First-principles data

| Crystal | Space group | System | Functional | Result | experimental value |
|---|---|---|---|---|---|
| B-Nb2O5 | C2/c | - | LDA | electron effective mass 1.23 m_e | Nb2O5 (α): electron mass = 4 m_e (oxygen-deficient, n-type, Seebeck effect) |
| Sn2SSe3 | P-3m1 | (0001) plane strained biaxially by +1% | PBE+D3(BJ) | hole mass (harmonic mean over directions) 0.549 m_e; energy relative to the unstrained cell 1.763 meV/atom; mean in-plane stress, positive in tension 1.137 GPa | - |